single carbon atom on the (110) face of aluminum by r2SCAN+rVV10 → distance to the nearest Al atom (at the easiest hop's saddle) 1.97 Å, height above the clean surface's outermost atom (at the easiest hop's saddle) 0.13 Å, Bader charge (at the easiest hop's saddle) -3.08 e, magnitude of its Hirshfeld spin moment (at the easiest hop's saddle) 0.00 μB